Computed values

Au2 Ca1 Pd3 (space group P6/mmm, hexagonal)
functional: MS-B86bl
density of states within about 0.2 eV of the Fermi energy: 0.538 states/eV per atom

Au3AgZn4 (space group R-3m), +2.25% shear strain between [0001] and [11-20]
functional: HSE06
density of states within about 0.2 eV of the Fermi energy: 0.216 states/eV per atom
strain energy: 0.636 meV atom⁻¹
shear stress τ: 0.613 GPa